PBEsol on HSE06 geometries gives Li on Al's site next to Si on Al's site in wurtzite AlN (P63mc) (charge 0, spin 1/2, about C1 symmetry, nucleus: N with 4 Al at 1.89 to 1.91 Å, 2.89 Å from the atom with the most spin) an isotropic ¹⁴N hyperfine coupling a of 2.33 MHz, an axial ¹⁴N hyperfine coupling b (A∥ = a + 2b) of 2.61 MHz, a quadrupole coupling eQVzz/h of ¹⁴N of 0.23 MHz and a net spin on the atom (in its Voronoi cell) of 0.049 electrons.